Calculations on Ru(acac)2* → Ru(acac)* + acac* on Ru(101̄1) (acac: acetylacetonate) with r²SCAN+rVV10//rev-vdW-DF2 (remark: this method puts whole depositions too far uphill; close to its periodic image, so may depend on the cell's size) yield a reaction energy (each species adsorbed separately) of -0.68 eV.
Calculations on the reaction PO* → O* + P* on Al/Co-terminated CoAl(110) with r²SCAN+rVV10//rev-vdW-DF2 (remark: not checked against measurements; the slab's lower magnetic state isn't used) yield a reaction energy (each species adsorbed separately) of -0.55 eV.
With RPBE//rev-vdW-DF2, we obtain for the loss of one H atom from adsorbed CH₃NH to the Al/Sc-terminated Al₃Sc(111) surface, leaving CH₃N* and H* (remark: not checked against measurements) a reaction energy (each species adsorbed separately) of -0.50 eV.
With optB88-vdW//rev-vdW-DF2, we obtain for the MoSi₂(101̄1) surface reaction SiH₂I* → SiHI* + H* (hexagonal crystal structure, Si-terminated slab) (remark: not checked against measurements; the surface itself rearranges) a reaction energy (each species adsorbed separately) of -0.56 eV.
Calculations on the reaction Hf-O + NH3 → Hf-NH2 + H-O of one molecule with one Hf-O bond in HfSiO₄ with an amorphous structure (one representative bond of length 2.07 Å between the attacked Hf (bound to 6 O) and the departing O (bound to 1 Si and 2 Hf, at 100° and 141° to the bond)) with r²SCAN on r²SCAN+rVV10 geometries (remark: the same calculation in r2SCAN+rVV10 missed its lab check on reaction energies; a learned potential made the glass; other bonds change too; the search is unsure in glasses with a metal; the attacked bond doesn't fully break) yield a reaction energy (from the free gas and the empty glass, negative if favourable) of 0.86 eV.
With r²SCAN+rVV10, we obtain for the reaction Mo(CO)6 → Mo(CO)6* (between the inhibitors) at a full inhibitor layer of isopropanol (bound by iPrOH → C3H7O* + ½ H2; 4.0 per nm²) on W(110) (clean surface) (slab cell with a surface area of 1.48 nm²) (remark: not checked against measurements; the inhibitors move aside, over an unknown barrier) a reaction energy (from the separated reactants to the adsorbed products) of -3.10 eV.
With HSE06-D3(BJ)//r²SCAN+rVV10, we obtain for the reaction SiH2Cl* → SiH2* + Cl* (decomposition of an adsorbed fragment; the group's Cl moves to a surface Ge atom that is three or more bonds from its site, and its Si atom bonds to a surface Ge atom that is two bonds from its site) at the two atoms of one dimer (Ge-SiH2Cl and Ge-Cl) on otherwise clean Si(001)-(2×1) with all first-layer atoms being Ge (lateral cell area of 2.36 nm²) (remark: not checked against measurements; a state with two lone dangling bonds may have a lower, spin-polarized form) a reaction energy of 0.38 eV.
Calculations on the elementary step CH₂N* + * → CH₂* + N* on Mo₃Si(110) with Si termination with rev-vdW-DF2 (remark: not checked against measurements) yield a reaction energy (each species adsorbed separately) of 0.39 eV.
With rev-vdW-DF2, we obtain for the reaction CuO(hfac)* → Cu(hfac)* + O* on Cu(111) (hfac: hexafluoroacetylacetonate) (remark: this method puts whole depositions too far uphill) a reaction energy (each species adsorbed separately) of 0.14 eV.
Calculations on *SiCl₃N(CH₃)₂ → *SiCl₂N(CH₃)₂ + *Cl on C54-TiSi₂(111) (Si-terminated) with r²SCAN+rVV10//rev-vdW-DF2 (remark: not checked against measurements) yield a reaction energy (each species adsorbed separately) of -0.76 eV.
Calculations on the reaction SiMe3(NMe2) → SiMe3* + NMe2* (SiMe3(NMe2) = (dimethylamino)trimethylsilane) on amorphous Al₂O₃ with no terminating surface groups (slab cell with a surface area of 1.11 nm²) with optB88-vdW//r²SCAN+rVV10 (remark: not checked against measurements; one patch of a glass that a learned potential made) yield a reaction energy (from the separated reactants to the adsorbed products) of -2.21 eV.
With HSE06-D3(BJ)//r²SCAN+rVV10, we obtain for the reaction O-H* + HfCl4 → O-HfCl3* + HCl at a full inhibitor layer of bis(dimethylamino)dimethylsilane (bound by SiMe2(NMe2)2 + H* → SiC4H12N* + C2H7N; 1.7 per nm²) on amorphous HfO₂ surface with an OH density of 6.7 nm⁻² (slab cell with a surface area of 1.19 nm²) (remark: not checked against measurements; one patch of a glass that a learned potential made; other bonds change too) a reaction energy (from the separated reactants to the adsorbed products) of -2.49 eV and a reaction energy (from the separated reactants to the separated products) of -2.07 eV.